formula; space group; method; remark; electrons' part of the Pockels coefficient (r13) [pm/V]; electrons' part of the Pockels coefficient (r51) [pm/V]; electrons' part of the Pockels coefficient (r63) [pm/V]; electrons' part of the Pockels coefficient (r41) [pm/V]
AgAlGeO₄; I4̄; r²SCAN; signs depend on the cell's orientation; 0.21; 0.21; -0.10; -0.10